## FeRbF6 (space group R-3m)
B3LYP results
magnetic moment: 0.38 μ_B/atom

## PdPt6Ti (space group P4/mmm)
EAM (force field) results
single-crystal elastic constant C44: 72.29 GPa
isotropic Poisson ratio (VRH): 0.397
speed of sound (longitudinal, polycrystalline): 4.254 km s⁻¹
polycrystalline shear wave velocity: 1.761 km s⁻¹
θ_D from the mean sound velocity: 239.5 K

## TaNb2Pd3 (space group P4/mmm)
r2SCAN meta-GGA results
ρ(300 K): 16.4 μΩ·cm

## SnBa3S4 (space group Pmm2)
HSE12s+SOC results
minimum optical phonon frequency ω_min at the Γ point (imaginary modes negative): 15.87 1/cm

## TlK2CsCl4 (space group P2/m), +2.4% biaxial strain in the (001) plane, other dimensions held
DFT-LDA results
energy relative to the unstrained structure: 4.661 meV per atom
average in-plane stress (tensile positive): 1.061 GPa

## Pt4Ir (space group I4/m)
r2SCAN meta-GGA results
V/N: 15.1 A^3/atom

## InGaAsBi (space group I212121)
DFT (PBEsol) results
bulk modulus B_0: 48 GPa

## Li4AuI2Cl (space group P2/m)
MACE-MPA-0+D3(BJ) (machine-learned potential) results
G_H: 16.07 GPa
VRH Young's modulus: 40.18 GPa
isotropic Poisson ratio (VRH): 0.250
speed of sound (longitudinal, polycrystalline): 3.119 km s⁻¹
polycrystalline shear wave velocity: 1.801 km s⁻¹
θ_D from the mean sound velocity: 214.0 K